1. tetragonal CeNi2P2 (cerium nickel phosphide) (I4/mmm), (100) plane strained biaxially by -0.8%: DFT-PBEsol (remark: doubtful: the average over energy may be far from the value at the Fermi level itself, and can even change the other way) electronic density of states near the Fermi level (within about 0.2 eV) 0.999 states/eV per atom